Calculated properties

When the Zn(0001)/GaN(11−20) interface is calculated with r²SCAN+rVV10 with HSE06 band edges, the Schottky barrier height for electrons is 1.08 eV.

We ran r²SCAN+rVV10 on the TiC(100)/ML h-BN junction and found that its unrelaxed work of separation W_sep is 0.422 J/m^2, its interlayer spacing at the contact is 3.286 Å, its work function Φ of the contact is 4.588 eV and its change in E_vac after adding the 2D layer is -0.488 eV.

We ran r²SCAN+rVV10 on Pd(111) (Fm-3m) on a Ni(111) (Fm-3m) substrate and found that its work of separation W_sep is 4.24 J/m^2, its shortest interatomic distance across the interface is 2.35 Å and its work function difference (Pd minus Ni) is 0.27 eV.

We ran r²SCAN+rVV10 on the CuAu(101)/LiCl(110) interface (remark: this method failed a lab check: a work of adhesion's change between two substrates) and found that its work of separation W_sep is 0.52 J/m^2, its metal–substrate work of adhesion W_a (not exceeding 2σ_metal) is 0.52 J/m^2 and its equilibrium contact angle is 129 deg.

We ran r²SCAN with hybrid band edges on GaN with an amorphous Ga0.8B0.2O0.91N0.39 overlayer (remark: a learned potential made the glass; this method failed a lab check: barrier for electrons) and found that its conduction band offset (Ga0.8B0.2O0.91N0.39 relative to GaN) is 0.966 eV.

When I4/mmm WSi2(110) on P63/mmc MoSe2(0001) is calculated with r²SCAN+rVV10, the shortest interatomic distance across the interface is 2.60 Å and the interfacial dipole shift is -0.11 eV.

When the interface of InP with In0.25Al0.125Ga0.625As (substrate: InP(110)) is calculated with HSE06+SOC, the conduction band offset E_c(In0.25Al0.125Ga0.625As) − E_c(InP) is -0.188 eV, the valence band offset E_v(InP) − E_v(In0.25Al0.125Ga0.625As) is -0.455 eV, the calculated band gap of InP is 1.384 eV and the calculated band gap of In0.25Al0.125Ga0.625As is 0.741 eV.

When NdTe(100) (Fm-3m) on a BaGeF6(10-10) (R-3m) substrate is calculated with r²SCAN+rVV10 (remark: this method failed a lab check: work of separation), the work of separation W_sep is 0.28 J/m^2.

We ran r²SCAN with HSE06 band edges on largely disordered Zn on amorphous ZrO2 with 7 O/nm² between them (remark: a learned potential made the glass; doubtful) and found that its Schottky barrier height for holes is 3.595 eV.

We ran dielectric-dependent PBE0 on 4H-SiC with an amorphous Al0.6P0.4O1.16N0.5 overlayer (remark: a learned potential made the glass) and found that its calculated E_g of the dielectric is 6.744 eV.

We ran r²SCAN with HSE06 band edges on a V3Si/GaSb(001) Schottky contact (remark: this method failed a lab check: a barrier's change between two contacts on one III–V crystal; this method failed a lab check: a barrier's change between two nitrides or other such compounds on Si or Ge) and found that its Schottky barrier height for electrons is 0.29 eV and its Schottky barrier height for holes is 0.24 eV.

When an IrGe/SiGe(110) Schottky contact is calculated with r2SCAN, the γ_int is 0.55 J/m^2.